Simulation summary

When YMgHg2 (space group Fm-3m) is calculated with DFT-r2SCAN, the volume is 22.6 Å³ per atom.
When K2Se5 (space group P2_12_12_1) is calculated with r²SCAN+SOC, the valence spin splitting is 29 meV, the valence spin splitting coefficient α is 0.19 eV Å and the conduction spin splitting is 21 meV.
When Pd2AgAl8 (space group C2/m) is calculated with DFT-r2SCAN, the bulk modulus is 112 GPa.
We ran DFT-r2SCAN on ThRuAsN (space group P4/nmm) and found that its states at the Fermi level is 0.25 per eV per atom.